Q: What does r²SCAN give for tetragonal Sc6NiRh [I4/mmm]?
A: The mean Bader basin volume (Sc) is 18.3 Å³, the mean Bader basin volume (Ni) is 25.2 Å³ and the mean Bader basin volume (Rh) is 30.4 Å³.